4H-SiC:Al ([Al] = 10^20.7 cm⁻³, growth temperature 1600 °C, anion share 0.7); VASP (PBEsol with hybrid band edges); log₁₀ of the valence-band hole concentration in cm⁻³: 17.24; acceptor ionization energy: 0.354 eV; log10 of the compensating charge density in e/cm³: 19.99; thermodynamic supersaturation: 0.706 eV